Mg3Rh2PdIn3 (space group #189) | vdW-DF-C09 | N(E) within ~0.2 eV of E_F 0.464 states/eV per atom
TaNiSi (space group #216), +2% biaxial strain in the (001) plane, other dimensions held | r2SCAN | N(E) within ~0.2 eV of E_F 0.722 states/eV per atom | average v_F 3.845 10⁵ m/s | intraband plasma frequency ω_p (isotropic average) 4.573 eV | unscreened plasma energy in the basal plane 4.557 eV | bare c-axis plasma frequency ω_p,c 4.605 eV | ⟨ρλ⟩ (orientational average) 9.810 10⁻¹⁶ Ω m²